Task: estimate the LDA result for K2S2O5(010) (P21/m) (9.2 Å thick layer).
Answer: ionization potential 5.7 eV

Q: What does HSE06 give for Sc2NO(001) (C2/c) (6.7 Å thick layer)?
A: The electron work function is 1.8 eV.

Task: estimate the r2SCAN result for CaSc4Zn5(101) (P4/mmm) (6.6 Å thick layer).
Answer: surface energy per unit area 1.5 J/m²

Task: estimate the r2SCAN result for SrMgAu(001) (Pnma) (13.4 Å thick layer).
Answer: surface energy per unit area 0.7 J/m²